NiPd3O8 (space group R-3m) by r2SCANh -> formation energy -0.48 eV/atom
HgTiO3 (space group R3c) by r2SCANh -> formation energy -2.10 eV/atom
perovskite ScVO3 by HSE06 -> formation energy -3.21 eV/atom
hexagonal Mo2CrHg3B6P12 (space group P-62m) by HSE06 -> formation energy -0.31 eV/atom
triclinic Be2(BO3)(OH)·H2O (space group P1) by r2SCAN -> formation energy -2.13 eV/atom
monoclinic MnPtO4 (space group P2/m) by r2SCAN+U -> formation energy -1.26 eV/atom
rhombohedral PoS2 (space group R-3m) by r2SCAN+D4 -> formation energy -0.07 eV/atom
Ag4Au4Cd (space group I4/mmm) by r2SCAN -> formation energy -0.10 eV/atom
Cd2Sn2GeTe3Se2 (space group R3m) by r2SCAN -> formation energy -0.38 eV/atom
tetragonal Ti2WAl (space group P4/mmm) by r2SCAN -> formation energy -0.29 eV/atom
tetragonal CuAl4 (space group I4/m) by r2SCAN -> formation energy -0.02 eV/atom
cubic Rb4Ga4Ge19 (space group P-43n) by r2SCAN -> formation energy -0.19 eV/atom
monoclinic LaO(O2) (space group C2/m) by r2SCAN+rVV10 -> formation energy -2.35 eV/atom
rhombohedral LuWC2 (space group R-3m) by r2SCAN -> formation energy -0.37 eV/atom
monoclinic LaBi2 (space group P2_1/c) by r2SCAN+rVV10 -> formation energy -0.87 eV/atom
trigonal indium tellurate (space group P312) by HSE06 -> formation energy -1.31 eV/atom